ScAl$_{2}$Si (I$\bar{4}$m2) by OFR2 -> volume 16.3 Å³/atom
Ga3AlP3Sb (Cm) by HSE06 -> volume 22.3 Å³/atom
Ti4AlAsN2 (P-6m2) by PET-MAD-S 1.6 (machine-learned potential) -> volume 13.0 Å³/atom
Ga7AsSb6 (R3m) by PBEsol -> volume 27.7 Å³/atom